Simulation summary

the reaction NH* → H* + N* on Rh(111) by harmonic transition-state theory on r2SCAN+rVV10//rev-vdW-DF2 (remark: the same calculation in rev-vdW-DF2 missed its lab check on barriers; the slab's lower magnetic state isn't used) → log10 of the forward rate constant in s⁻¹ at 200 °C 2.2, log10 of the forward rate constant in s⁻¹ at 300 °C 4.2, log10 of the forward rate constant in s⁻¹ at 400 °C 5.6, log₁₀(k_−1/s⁻¹), reverse step, per site with θ = 1 for each reacting adsorbate, T = 300 °C 3.0
CH3F* dissociation to CH3* + F* at the (321) surface of molybdenum by harmonic transition-state theory on rev-vdW-DF2 (remark: this method missed its lab check on barriers) → log10 of the forward rate constant in s⁻¹ at 200 °C 8.6, log10 of the forward rate constant in s⁻¹ at 300 °C 9.1, log10 of the forward rate constant in s⁻¹ at 400 °C 9.4, log₁₀(k_−1/s⁻¹), reverse step, per site with θ = 1 for each reacting adsorbate, T = 300 °C -16.1, log10 of the fraction of gas-phase collisions with the surface that lead to reaction at 300 °C -1.7
BNB* dissociation to BN* + B* at the (0001) surface of ruthenium by harmonic transition-state theory on rev-vdW-DF2 (remark: this method missed its lab check on barriers) → log10 of the forward rate constant in s⁻¹ at 200 °C -4.3, log10 of the forward rate constant in s⁻¹ at 300 °C -1.3, log10 of the forward rate constant in s⁻¹ at 400 °C 0.8, log₁₀(k_−1/s⁻¹), reverse step, per site with θ = 1 for each reacting adsorbate, T = 300 °C 4.2
the reaction WO2Br2* → WO2Br* + Br* on W(110) by harmonic transition-state theory on rev-vdW-DF2 (remark: this method missed its lab check on barriers; a bond is so stretched that an adsorbate may be little more than its pieces) → log10 of the forward rate constant in s⁻¹ at 200 °C 8.9, log10 of the forward rate constant in s⁻¹ at 300 °C 9.6, log10 of the forward rate constant in s⁻¹ at 400 °C 10.0
the reaction PH3* → PH2* + H* on Si-terminated tetragonal MoSi2(112) by harmonic transition-state theory on RPBE//rev-vdW-DF2 (remark: the saddle has no imaginary mode on a rigid slab) → log10 of the forward rate constant in s⁻¹ at 200 °C 7.9, log10 of the forward rate constant in s⁻¹ at 300 °C 8.5, log10 of the forward rate constant in s⁻¹ at 400 °C 8.8, log₁₀(k_−1/s⁻¹), reverse step, per site with θ = 1 for each reacting adsorbate, T = 300 °C 0.9, log10 of the fraction of gas-phase collisions with the surface that lead to reaction at 300 °C -5.3
ligand detachment step Al(N(CH3)3)(a) → Al(a) + N(CH3)3(a) on the Ir(111) slab by harmonic transition-state theory on rev-vdW-DF2 (remark: this method missed its lab check on barriers) → log10 of the forward rate constant in s⁻¹ at 200 °C -0.3, log10 of the forward rate constant in s⁻¹ at 300 °C 2.1, log10 of the forward rate constant in s⁻¹ at 400 °C 3.8, log₁₀(k_−1/s⁻¹), reverse step, per site with θ = 1 for each reacting adsorbate, T = 300 °C 6.6
reaction Al(CH3)(Cp)* → Al(CH3)* + (Cp)* on Al-terminated RuAl(100) by harmonic transition-state theory on rev-vdW-DF2 (remark: this method missed its lab check on barriers) → log10 of the forward rate constant in s⁻¹ at 200 °C 8.1, log10 of the forward rate constant in s⁻¹ at 300 °C 9.2, log10 of the forward rate constant in s⁻¹ at 400 °C 9.9, log₁₀(k_−1/s⁻¹), reverse step, per site with θ = 1 for each reacting adsorbate, T = 300 °C 10.9